DFT results

HSE12 run on ScPt6Al (P4/mmm) finished: mean density of states in a window of roughly ±0.4 eV centred on E_F = 0.430 states/eV per atom